{"formula": "monoclinic Mg₂ZrO₄", "sg": "C2/m", "xc": "r²SCAN", "lattice contribution to the thermal conductivity at room temperature, maximized over direction (Boltzmann equation, r2SCAN functional) [W m-1 K-1]": 16.76}
{"formula": "orthorhombic Sc₇Al₃", "sg": "Cmmm", "case": "wavelength: 800, thickness: 10", "xc": "r2SCAN, from the optical spectrum", "ħω_p (Drude) [eV]": 2.11}
{"formula": "rhombohedral K₈As₂Te", "sg": "R3̄m", "xc": "r2SCAN+rVV10", "magnetic moment per atom [μ_B/atom]": 0.00}
{"formula": "tetragonal Sr₃Cr₂O₇", "sg": "I4/mmm", "xc": "r2SCAN+U with independent particles and r2SCAN+U's gap", "spread of the absorption onset energy E_onset between polarisations [eV]": 0.06, "independent-particle electronic dielectric constant": 7.11, "linear absorption coefficient at a wavelength of 589 nm [per μm]": 16.31}
{"formula": "monoclinic Ag₂ZnSiO₄", "sg": "Pc", "xc": "r²SCAN", "ρ_calc [g/cm³]": 5.97, "energy relative to competing phases [meV per atom]": 15, "crystal binding energy relative to isolated atoms [eV atom⁻¹]": 4.51}
{"formula": "monoclinic In₃Se₂S₂", "sg": "C2/m", "xc": "linear response in PBEsol", "electron-phonon mass enhancement parameter λ": 0.46}
{"formula": "triclinic Cu₂Mg₃(AsO₄)₄", "sg": "P1", "xc": "AMSET without the carriers' screening of phonons (r2SCAN's bands fitted to HSE06's, with spin-orbit coupling)", "n-type carrier mobility at 900 K computed with AMSET [cm2/V·s]": 0.0, "(S²σ)_max (n-type, T = 900 K, AMSET) [μW/(cm K²)]": 0.5, "S (AMSET, n_e = 10¹⁹ cm⁻³, T = 900 K) [uV/K]": -594, "peak n-type ZT at 900 K with an assumed lattice thermal conductivity": 0.04, "electron mobility μ_e at 900 K along the second-highest-mobility axis (AMSET) [cm2/V·s]": 0.0, "intrinsic electron–polar-phonon scattering rate at 900 K [per ps]": 1059.1}
{"formula": "orthorhombic K₃Au₇", "sg": "Cmmm", "xc": "r²SCAN", "V/N [A^3/atom]": 26.6}
{"formula": "trigonal ZnMnTeO₆", "sg": "P3̄1c", "xc": "r2SCAN+U", "ρ_calc [g/cm³]": 5.92, "energy relative to competing phases [meV per atom]": -12}
{"formula": "orthorhombic Sc₄AsTe₃", "sg": "Cmmm", "xc": "the Boltzmann equation for a metal (r2SCAN, scaled by Ziman's formula, with PBEsol's spin-orbit correction)", "r2SCAN Ziman electron-phonon resistivity at 77 K, SOC-corrected where applicable [μΩ·cm]": 7.33}
{"formula": "tetragonal CrTiO₄", "sg": "I4₁/amd", "xc": "r2SCAN+U", "ρ_calc [g/cm³]": 5.09, "energy relative to competing phases [meV per atom]": 280}
{"formula": "CaRh2O4", "sg": "Pnma", "xc": "r²SCAN", "bulk elastic modulus [GPa]": 203}